Simulation summary

formula  symmetry  case  method  remark  result
interstitial H near the interface of HfO2/SiO2 on Si(110)  -  0.1 Å into the Si from interface 1, the upper (110) face of Si against SiO2, bonded to 1 O at charge +1, bonded to 1 Si at charge -1  TASK  one site in one model; its depth differs with its charge; the same calculation in HSE06 missed its lab check  +1/-1 trap level above the silicon valence band edge 0.72 eV
a-In–Ga–Zn–O with cation ratio In:Ga:Zn = 2:1:2  -  O vacancy holding one H (charge 0; as H on metal; the missing O was bonded to 1 In and 3 Zn; nearest metals Zn at 1.8 Å, Zn at 2.3 Å, Zn at 2.3 Å, In at 3.1 Å and Zn at 3.6 Å)  HSE06 on r²SCAN geometries  not checked against measurements; a learned potential made the glass; this form is never the stable one in HSE06  rms width of the whole ESR spectrum from In, Ga and H hyperfine coupling 597.9 mT; rms EPR linewidth ΔB_rms (whole pattern, In, Ga and H hyperfine structure, top-contributing nucleus left out) 8.6 mT; normalized participation ratio of the spin density (~160-atom cell) 0.029
adsorbed HF on Ru(0001) with preadsorbed O at 13.8 atoms/nm²  -  slab area 1.02 × 10⁻¹⁴ cm² per cell  rev-vdW-DF2  this method missed its lab check on clean surfaces  chemisorption or physisorption energy (negative if bound) -0.21 eV; adsorption energy difference from the bare surface (positive if weaker) 0.00 eV
NbN  P-6m2  vacancy-mediated cadmium diffusion, substitutional on the N site, paired with V_N  RPBE on r²SCAN geometries  not checked against measurements; a structure wasn't relaxed in its final electronic state  impurity–vacancy binding energy (positive if attractive) 0.71 eV